r²SCAN on r²SCAN+rVV10 geometries gives adsorbed atomic O on clean TiN(100) (adsorption density 0.86 nm⁻²) (remark: a bond of the surface opens) a post-adsorption work function φ of 3.60 eV.